interstitial F at the coincidence interface of B20 CoSi(001) with N-terminated TiN(111) (one solute atom per 1.15 nm², matched at 6:15 surface cells, rotated by 0°, TiN strained by 1.5% and -2.4%) was studied in DFT (PBEsol) (remark: the same calculation in r2SCAN missed its lab check; an idealized interface, with no sites tried inside the TiN; the interface was relaxed in a higher electronic state), where its Rice-Wang change in the work of separation per solute atom (negative if embrittling) (solute on the TiN fracture surface) equals -3.88 eV.
interstitial H at the coincidence interface of RuAl(110) with N-terminated TiN(111) (one solute atom per 1.64 nm², matched at 13:21 surface cells, rotated by 11.3°, TiN strained by 1.7% and -1.2%) was studied in RPBE (remark: the same calculation in r2SCAN missed its lab check; an idealized interface, with no sites tried inside the TiN), where its Rice-Wang change in the work of separation per solute atom (negative if embrittling) (solute on the RuAl fracture surface) equals -0.80 eV.
Within DFT (PBEsol), interstitial C at the coincidence interface of B20 CoSi(001) with bcc Ta(110) (solute coverage 1 atom per 1.15 nm², 6:15 coincidence cell, 1° rotation, Ta strained 2.7% and -3.2%) (remark: the same calculation in r2SCAN missed its lab check; an idealized interface, with no sites tried inside the Ta; the interface was relaxed in a higher electronic state; the conductor would break within itself first) is found to have a Rice-Wang change in the work of separation per solute atom (negative if embrittling) (solute on the Ta fracture surface) of -0.51 eV.
Within RPBE, S at the coincidence interface of Cu(111) with Si-terminated 3C-SiC(111) (one solute atom per 0.72 nm², matched at 13:9 surface cells, rotated by 13.9°, SiC strained by -1.4% and -1.4%) (remark: the same calculation in r2SCAN missed its lab check; an idealized interface, with no sites tried inside the SiC; the conductor would break within itself first; includes a transfer of charge that parted faces wouldn't have) is found to have a Rice-Wang change in the work of separation per solute atom (negative if embrittling) (solute on the SiC fracture surface) of -2.13 eV.
nitrogen at the Σ7 (321)[-111] symmetric tilt grain boundary in body-centered cubic molybdenum (one solute per 0.93 nm² of boundary area) was studied in r2SCAN meta-GGA (remark: only its sign was checked against measurements), where its Rice-Wang change in the work of separation per solute atom (negative if embrittling) (solute left where the cleavage finds it) equals -0.44 eV and its change in the work of separation per area (solute left where the cleavage finds it) equals -0.08 J/m².
Within RPBE, O segregated to the coincidence interface between Ru(0001) and Ta-terminated TaN(0001) in the WC structure (one impurity atom per 1.01 nm², near-coincidence match of 16:13 surface cells, in-plane rotation 13.9°, misfit accommodated by straining TaN 2.2% and 2.2%) (remark: the same calculation in r2SCAN missed its lab check; an idealized interface, with no sites tried inside the TaN; the conductor would break within itself first) is found to have a Rice-Wang change in the work of separation per solute atom (negative if embrittling) (solute on the Ru fracture surface) of -0.66 eV.
O impurity at the Σ5 (210)[001] symmetric tilt grain boundary in face-centered cubic Cu (one solute per 0.86 nm² of boundary area) was studied in DFT (PBEsol) (remark: only its sign in r2SCAN was checked against measurements), where its Rice-Wang change in the work of separation per solute atom (negative if embrittling) (solute left where the cleavage finds it) equals -1.04 eV.
N at the coincidence-site interface joining Rh(111) to TiN(001) (one impurity atom per 1.00 nm², near-coincidence match of 16:11 surface cells, in-plane rotation 4.3°, misfit accommodated by straining TiN 2.4% and -0.8%) was studied in RPBE (remark: the same calculation in r2SCAN missed its lab check; an idealized interface, with no sites tried inside the TiN), where its Rice-Wang change in the work of separation per solute atom (negative if embrittling) (solute on the Rh fracture surface) equals -1.25 eV.
interstitial H at the metastable form of the coincidence interface of C54 TiSi2(001) with N-terminated wurtzite AlN(000-1) (one solute per 0.79 nm² of interface, 4:9 surface-cell match, rotation angle 0.1°, AlN under 2.5% and 1.9% in-plane strain, a shortest, c longest) was studied in DFT (PBEsol) (remark: the same calculation in r2SCAN missed its lab check; an idealized interface, with no sites tried inside the AlN; the clean interface may be only metastable; the conductor would break within itself first), where its Rice-Wang change in the work of separation per solute atom (negative if embrittling) (solute on the TiSi2 fracture surface) equals -0.04 eV.
S substituting for Si at the tetragonal WSi2(110)/N-terminated TiN(111) coincidence interface (one impurity atom per 0.71 nm², near-coincidence match of 4:9 surface cells, in-plane rotation 0.2°, misfit accommodated by straining TiN 1.2% and 0.4%) was studied in RPBE (remark: the same calculation in r2SCAN missed its lab check; an idealized interface, with no sites tried inside the TiN; the fracture surfaces are metastable), where its Rice-Wang change in the work of separation per solute atom (negative if embrittling) (solute on the WSi2 fracture surface) equals -2.52 eV.
S substitution for Si at the Σ11 (113)[1-10] symmetric tilt GB in fluorite NiSi2 (one solute per 0.72 nm² of boundary area) was studied in r2SCAN meta-GGA (remark: not checked against measurements), where its Rice-Wang change in the work of separation per solute atom (negative if embrittling) (solute left where the cleavage finds it) equals -0.30 eV, its change in the work of separation per area (solute left where the cleavage finds it) equals -0.07 J/m² and its free-surface segregation energy from a substitutional site in bulk NiSi2 (negative if bound) (solute left where the cleavage finds it) equals -1.97 eV.
interstitial hydrogen at the coincidence boundary between RuAl(110) and the Ta-terminated (0001) surface of WC-type TaN (one impurity atom per 1.51 nm², near-coincidence match of 6:10 surface cells, in-plane rotation 24.7°, misfit accommodated by straining TaN 1.6% and -0.5%) was studied in r2SCAN meta-GGA (remark: this method missed its lab check; an idealized interface, with no sites tried inside the TaN; its electronic state is unsure; the host has moments that may be an artifact; the conductor would break within itself first), where its Rice-Wang change in the work of separation per solute atom (negative if embrittling) (solute on the RuAl fracture surface) equals -0.70 eV and its change in the work of separation per area (solute on the RuAl fracture surface) equals -0.07 J/m².
Sn impurity at the Σ5 (210)[001] symmetric tilt grain boundary in face-centered cubic Rh (one solute per 0.81 nm² of boundary area) was studied in r2SCAN meta-GGA (remark: only its sign was checked against measurements; the host has moments that may be an artifact), where its Rice-Wang change in the work of separation per solute atom (negative if embrittling) (solute at its most stable site on either fracture surface) equals -1.28 eV and its change in the work of separation per area (solute at its most stable site on either fracture surface) equals -0.25 J/m².
Within r2SCAN meta-GGA, Al-site Co at the [1-10] symmetric tilt Σ3 (111) grain boundary in CsCl-type NiAl (one solute per 0.57 nm² of boundary area) (remark: not checked against measurements) is found to have a Rice-Wang change in the work of separation per solute atom (negative if embrittling) (solute at its most stable site on either fracture surface) of -0.04 eV, a change in the work of separation per area (solute at its most stable site on either fracture surface) of -0.01 J/m² and a free-surface segregation energy from a substitutional site in bulk NiAl (negative if bound) (solute at its most stable site on either fracture surface) of -0.11 eV.
Co at the metal/ceramic-type coincidence boundary joining Ir(111) to the Si-terminated (111) face of 3C-SiC (one impurity atom per 0.77 nm², near-coincidence match of 4:3 surface cells, in-plane rotation 30°, misfit accommodated by straining SiC 1.9% and 1.9%) was studied in r2SCAN meta-GGA (remark: this method missed its lab check; an idealized interface, with no sites tried inside the SiC; the conductor would break within itself first), where its Rice-Wang change in the work of separation per solute atom (negative if embrittling) (solute on the Ir fracture surface) equals -0.08 eV and its change in the work of separation per area (solute on the Ir fracture surface) equals -0.02 J/m².
Within RPBE, oxygen at the (20-21)[1-210] symmetric tilt grain boundary in hcp ruthenium (one solute per 0.72 nm² of boundary area) (remark: only its sign in r2SCAN was checked against measurements) is found to have a Rice-Wang change in the work of separation per solute atom (negative if embrittling) (solute left where the cleavage finds it) of -3.06 eV.